Simulation summary

formula; case; functional; remark; result
β-Si3N4(0001) with 6.0 NH2 and 6.0 NH per nm²; "surface N atom (bonded to 2 Si, and to Hf of the adsorbate; 1.5 Å below the adsorbate-free surface's top heavy atom) beside the adsorbed product of the step N-H* + N-HfCl3* → (N)2HfCl2* + HCl (earlier: HfCl4 binds at N-H and loses Cl as HCl), coverage 0.67 per nm²"; r²SCAN ΔSCF on r²SCAN+rVV10 geometries; "its lab check passed, but had no case like this; the product may have lower forms"; "nitrogen 1s ionisation energy referred to the adsorbate-free surface's vacuum level after calibration against a single measured line 399.84 eV; N 1s binding energy shift relative to the substrate peak -0.58 eV; N 1s initial-state shift vs. the substrate line -0.50 eV; N 1s XPS shift due to final-state effects, measured from the substrate's own peak -0.08 eV"
α-cristobalite SiO2 (101) with silanol number α_OH = 4.9 nm⁻² (single silanols); "N atom (in C4H12NSi; bonded to 2 C and Si; accepting an H bond from O) of the adsorbed product of the step O-H* + SiMe2(NMe2)2 → O-SiMe2(NMe2)* + HNMe2, at a coverage of 0.61/nm²"; r²SCAN ΔSCF on r²SCAN+rVV10 geometries; "its lab check passed, but had no case like this; the product may have lower forms"; nitrogen 1s ionisation energy referred to the adsorbate-free surface's vacuum level after calibration against a single measured line 404.57 eV